WOCl4/TiN(100), clean surface, intact molecule, surface coverage 0.86 nm^-2 / vdW-DF2 / shortest O(adsorbate)-Ti(surface) bond length: 2.10 angstrom